| formula | space group | theory | electronic DOS in a window of about ±0.2 eV centered on the Fermi energy [states/eV per atom] |
|---|---|---|---|
| orthorhombic Zr4CN3 | Amm2 | hybrid DFT (HSE06) | 0.375 |